First-principles data

clean (111) surface of nickel, O atom (in C6H5CoO; bonded to C, and to Ni of the surface) of the adsorbed product of the step CoCp(CO)2 → Co(C5H5)(CO)* + CO*, adsorption density 1.20 nm⁻² | RPBE ΔSCF on r2SCAN+rVV10 geometries (remark: not checked against measurements; the product may have lower forms) | core-level O 1s binding-energy shift (relative to O bonded to C in gaseous CoCp(CO)2, after adding the adsorbate-free surface's work function) -3.12 eV
a-HfO2-coated a-SiO2, O atom (bonded to 1 H at 0.98 Å, 1 Si at 1.66 Å and 1 Hf at 2.35 Å; bonded to the added H; 0.7 Å into the amorphous SiO2 from the interface) at interstitial H (charge +1; 0.9 Å into the amorphous SiO2 from the interface) in a stack | HSE06 ΔSCF (remark: atoms' shifts narrowly missed their lab check; one small model of the interface) | core-level O 1s binding-energy shift (relative to the same atom without the defect) 3.01 eV
Al2O3/GaN(0001), O atom (bonded to 1 H at 0.98 Å and 2 Al at 1.85 to 1.89 Å; bonded to the added H; 5.1 Å into the amorphous Al2O3 from the interface at the N face (000-1) of GaN) at interstitial H (charge +1; 5.3 Å into the amorphous Al2O3 from the interface at the N face (000-1) of GaN) in a stack | HSE06 ΔSCF (remark: atoms' shifts narrowly missed their lab check; one small model of the interface; the glass has partly ordered; includes a wider rearrangement of the stack) | core-level O 1s binding-energy shift (relative to the mean line inside the amorphous Al2O3 without the defect) 1.53 eV
a-InGaZnO4 (cooling rate 3 K/ps), O atom (neighbours Zn at 1.94 Å (which has 4 O), Zn at 2.03 Å (4 O), Zn at 2.11 Å (4 O), In at 2.13 Å (6 O); 3.46 Å from the defect) at an O vacancy (charge +2; the missing O was bonded to 2 In and 2 Zn; nearest metals Zn at 2.1 Å, In at 2.2 Å, In at 2.3 Å, Zn at 2.5 Å and Ga at 2.7 Å) | LAK ΔSCF on r2SCAN geometries (remark: not checked against measurements; a learned potential made the glass; includes a lasting rearrangement of the glass; without the cell's charged background, about 0.2 eV higher per unit of positive charge) | core-level O 1s binding-energy shift (relative to its element's mean in the defect-free film) -0.26 eV
amorphous mixed oxide of indium, gallium and zinc in the atomic proportions 1:3:6, O atom (of a hydroxyl; neighbours Zn at 1.96 Å (which has 3 O), In at 2.12 Å (6 O); H at 0.984 Å; 0.98 Å from the defect) at interstitial H (charge -1; as a hydroxyl; nearest metals Zn at 2.3 Å, Zn at 2.3 Å, Zn at 2.6 Å, Zn at 2.7 Å and In at 2.8 Å) | r2SCAN ΔSCF (remark: a learned potential made the glass; metals trap two of the electrons, and in HSE06 such forms are almost never as stable as charge +1; without the cell's charged background, about 0.2 eV higher per unit of positive charge) | core-level O 1s binding-energy shift (relative to its element's mean in the defect-free film) 0.36 eV
amorphous SiO2 on amorphous InGaZnO4, O atom (bonded to 1 H at 0.96 Å and 2 In at 2.10 to 2.19 Å; bonded to the added H; 4.0 Å into the amorphous InGaZnO4 from the interface) at an O vacancy with added 2 H (charge +4; 6.0 Å into the amorphous InGaZnO4 from the interface) in a stack | PBEsol ΔSCF on HSE06 geometries (remark: atoms' shifts narrowly missed their lab check; one small model of the interface; includes a wider rearrangement of the stack; an unsure alignment; the passivant doesn't stay bonded at the defect) | core-level O 1s binding-energy shift (relative to the same atom without the defect) 1.85 eV | initial-state part of the O 1s shift (relative to the same atom without the defect) 1.20 eV | final-state (screening) part of the O 1s shift (relative to the same atom without the defect) 0.65 eV
a-Al2O3-coated a-InGaZn4O7, O atom (bonded to 1 H at 0.97 Å, 1 Al at 1.88 Å and 1 Zn at 1.92 Å; bonded to the added H; 0.3 Å into the amorphous Al2O3 from the interface) at an O vacancy with added 2 H (charge +4; 0.3 Å into the amorphous InGaZn4O7 from the interface) in a stack | HSE06 ΔSCF (remark: atoms' shifts narrowly missed their lab check; one small model of the interface; includes a wider rearrangement of the stack; an unsure alignment; atoms move off their sites; the passivant doesn't stay bonded at the defect) | core-level O 1s binding-energy shift (relative to the mean line inside the amorphous Al2O3 without the defect) 2.55 eV
hydroxylated β-Ga2O3(010), with 5.8 terminal OH and 5.8 bridging OH per nm², O atom (in C5H7O2; bonded to C, and to Ga of the surface; accepting an H bond from O) of reacted acetylacetone (enol) (split into C5H7O2 (on Ga) and H (on O)), coverage 0.73 per nm² | HSE06 ΔSCF on r2SCAN+rVV10 geometries (remark: not checked against measurements; other products may be lower) | core-level O 1s binding-energy shift (relative to O bonded to C in gaseous Hacac) -0.63 eV